Relaxed structures from a DFT study of a free-standing (211) film of 5 cation layers cut from antipolar orthorhombic (Pbca) ZrO2; indexed on a 10.1 × 5.3 × 5.1 Å cell, at +3% biaxial strain, bare

They can include metastable forms, forms that only their symmetry keeps from distorting, and reference structures, such as a clean host or a free molecule. Many lattices were held, and may come from another functional. Learned potentials proposed many of the starting structures, and made any amorphous part.

A film (80 O and 40 Zr atoms), relaxed in r2SCAN+rVV10:
120
Lattice="7.5378 0 0 0.2584 12.8179 0 0 0 28.3" pbc="T T F"
O 6.486 3.196 7.02
O 5.947 8.511 7.059
O 4.07 6.146 7.246
O 0.336 5.939 7.42
O 0.999 9.881 7.535
O 6.921 0.122 7.686
Zr 5.804 4.878 7.748
O 3.461 12.781 7.846
O 3.89 3.724 7.892
Zr 2.31 5.19 8.014
Zr 7.658 8.023 7.967
O 1.421 3.22 8.22
Zr 4.391 7.997 8.203
Zr 1.248 11.681 8.324
Zr 3.058 1.951 8.571
Zr 7.124 2.106 8.577
O 2.202 7.413 8.564
Zr 5.348 12.064 8.595
O 4.506 10.119 8.806
O 5.936 6.878 8.972
O 5.121 1.335 9.152
O 1.307 0.926 9.42
O 6.364 4.016 9.443
O 7.113 11.257 9.545
O 2.654 5.29 9.975
O 2.105 10.879 9.998
O 0.227 8.434 10.073
O 4.037 8.037 10.372
O 4.68 12.109 10.526
O 3.223 2.427 10.576
Zr 1.942 7.223 10.697
Zr 3.865 10.182 10.831
O 6.979 2.038 10.894
O 0.198 6.037 11.018
Zr 6.032 7.353 11.032
Zr 0.398 10.369 11.179
Zr 4.939 1.222 11.319
Zr 6.872 4.185 11.44
Zr 1.404 1.342 11.531
O 5.165 5.504 11.466
O 5.865 9.561 11.545
Zr 3.405 4.357 11.695
O 2.101 9.122 11.824
O 0.879 12.277 11.93
O 1.374 3.521 12.064
O 5.105 3.117 12.358
O 2.655 6.236 12.373
O 3.171 0.799 12.523
O 5.659 0.158 12.894
O 6.507 7.57 12.993
O 3.973 10.676 13.037
O 7.731 10.255 13.359
O 0.602 1.522 13.515
O 7.012 4.634 13.552
Zr 5.689 9.465 13.7
O 3.243 4.232 13.84
O 3.923 8.274 13.928
Zr 7.638 12.42 13.902
Zr 2.249 9.6 13.959
Zr 4.184 12.569 14.141
Zr 1.181 3.42 14.242
Zr 3.084 6.43 14.379
O 1.391 7.744 14.422
Zr 5.238 3.577 14.504
O 2.107 11.771 14.534
Zr 7.183 6.551 14.626
O 4.496 1.669 14.875
O 5.857 11.382 14.868
O 5.129 5.74 15.004
O 1.383 5.34 15.31
O 6.294 8.389 15.322
O 6.993 3.036 15.491
O 1.961 2.409 15.851
O 0.006 0.101 16.012
O 2.715 9.779 15.966
O 3.968 12.508 16.319
O 4.488 3.708 16.472
O 3.238 6.88 16.52
O 7.701 10.43 16.731
Zr 1.896 11.647 16.703
Zr 3.714 1.794 16.835
O 7.041 6.451 16.787
Zr 0.202 1.966 17.03
Zr 6.014 11.799 17.089
Zr 4.943 5.648 17.163
Zr 6.869 8.629 17.238
O 5.166 9.934 17.352
O 5.726 1.214 17.494
Zr 1.505 5.857 17.491
Zr 3.412 8.784 17.615
O 1.928 0.836 17.82
O 0.701 3.947 17.841
O 1.338 8.018 17.95
O 5.104 7.533 18.262
O 2.666 10.687 18.34
O 3.258 5.132 18.374
O 7.386 12.09 18.703
O 5.797 4.798 18.804
O 3.861 2.136 19.067
O 4.945 12.039 19.201
O 0.068 1.979 19.256
O 6.89 9.098 19.284
O 0.832 5.998 19.514
Zr 5.724 1.127 19.692
Zr 7.526 4.12 19.737
Zr 2.054 1.494 19.794
O 3.197 8.614 19.809
Zr 4.104 4.339 20.064
Zr 1.009 8.18 20.092
Zr 3.359 10.907 20.195
Zr 5.271 7.914 20.364
Zr 6.881 11.059 20.352
O 2.026 3.443 20.503
O 5.758 3.131 20.657
O 1.218 10.188 20.778
O 2.733 12.725 20.833
O 4.422 6.112 20.872
O 5.083 9.99 20.993
O 6.337 0.011 21.204
O 7.035 7.613 21.28
